Within r2SCAN+rVV10, a surface Mo atom (bonded to O and 10 Mo, and to O of the adsorbate; 1.1 Å below the adsorbate-free surface's top heavy atom) beside intact adsorbed EtOH on Mo(110)-(2×1)-O (θ = 1/2, 3-fold hollow sites) (surface coverage 0.89 nm⁻²) is found to have a bond length Mo-O of 2.05 Å, a shortest bond length Mo-Mo of 2.60 Å, a longest bond length Mo-Mo of 3.18 Å and a bond length Mo-O (to the adsorbate) of 2.37 Å.